Computed values

Within GLLB-SC, Sr2CaAs2 (P-3m1) is found to have an electron effective mass m* of 0.46 m₀.
KTlPb2Cl6 (R3) was studied in DFT (PBEsol), where its electron effective mass m* equals 0.96 m₀.
Within r2SCAN meta-GGA, Ir3Rb2CsS6 (Cm) (remark: doubtful) is found to have an electron effective mass m* of 0.46 m₀.
Within SCAN+rVV10, Ag3CuS2 (R-3m) is found to have an electron effective mass m* of 0.40 m₀.
Within r2SCAN meta-GGA, MgZn5SSe5 (Cm) is found to have an electron effective mass m* of 0.14 m₀.
Cd2K2STe2 (C2/m) was studied in DFT (PBEsol), where its electron effective mass m* equals 0.18 m₀.
CaSeO4 (I-4) was studied in DFT (PBEsol), where its electron effective mass m* equals 0.93 m₀.
Within r2SCAN+SOC, ScNaFr2Br2Cl4 (I4/mmm) (remark: doubtful) is found to have an electron effective mass m* of 2.99 m₀.
pseudocubic Si3P4 (P-43m) was studied in DFT (PBEsol), where its electron effective mass m* equals 0.38 m₀.
Sc2S2BrI (Pmm2) was studied in r2SCAN+D3(BJ) (remark: doubtful), where its electron effective mass m* equals 1.84 m₀.
InNaAg2I4 (P2/m) was studied in MVS (remark: doubtful), where its electron effective mass m* equals 0.35 m₀.
Within PBEsol+D3(BJ), AlGaIn2O6 (P-6m2) is found to have an electron effective mass m* of 0.23 m₀.
AsSeBr (R3m) was studied in r2SCAN+D3(BJ), where its electron effective mass m* equals 0.38 m₀.
Within OFR2, BaMgLa2O5 (Immm) is found to have an electron effective mass m* of 0.83 m₀.
InCdAgSe3 (Cm) was studied in r2SCAN+D3(BJ)-ATM (remark: doubtful: the gap is so narrow that the bands may be inverted), where its electron effective mass m* equals 0.06 m₀.
Zn2CdMg2O5 (Imm2) was studied in HLE16, where its electron effective mass m* equals 0.46 m₀.
BiLaNa2Te2S2 (P2/m) was studied in DFT (PBEsol) (remark: doubtful), where its electron effective mass m* equals 0.22 m₀.
CaMgS2 (P4/mmm) was studied in mBEEF, where its electron effective mass m* equals 0.35 m₀.
Within DFT (PBEsol), ScAcK2Se4 (P2/m) (remark: doubtful) is found to have an electron effective mass m* of 0.67 m₀.
Au2Sr2AsPO8 (Amm2) was studied in M11-L, where its electron effective mass m* equals 0.47 m₀.
AlAsO4 (aluminum orthoarsenate) (P2/c) was studied in DFT-LDA, where its electron effective mass m* equals 0.37 m₀.
ZnMg2SeTe2 (I-4m2) was studied in HISS, where its electron effective mass m* equals 0.19 m₀.
Within r2SCAN meta-GGA, BiVO4 (bismuth vanadium tetraoxide) (C2/m) is found to have an electron effective mass m* of 1.43 m₀.
Within BEEF-vdW, Au2Hg2Sc2TeS5 (P1) is found to have an electron effective mass m* of 0.83 m₀.
YLaLiNaTe4 (P2/m) was studied in DFT-LDA (remark: doubtful), where its electron effective mass m* equals 0.39 m₀.
Within HSE06 hybrid DFT, AlMnSi (I4mm) is found to have an electron effective mass m* of 0.93 m₀.
Within mBEEF, ZnMg3O2S2 (Pmm2) is found to have an electron effective mass m* of 0.32 m₀.
TiSiO4 (titanium orthosilicate) (I-4m2) was studied in MS2 (remark: doubtful), where its electron effective mass m* equals 1.13 m₀.
Zn5HgO6 (C2/m) was studied in r2SCAN+D3(BJ)-ATM (remark: doubtful: the gap is so narrow that the bands may be inverted), where its electron effective mass m* equals 0.17 m₀.
Within r2SCAN meta-GGA, KRb2TeH (P4/mmm) is found to have an electron effective mass m* of 0.45 m₀.
Within TASK, CsF3 (caesium trifluoride) (R-3m) (remark: doubtful) is found to have an electron effective mass m* of 1.59 m₀.
Within PBEsol+D3(BJ), Zn3CdBe4Se8 (P3m1) is found to have an electron effective mass m* of 0.15 m₀.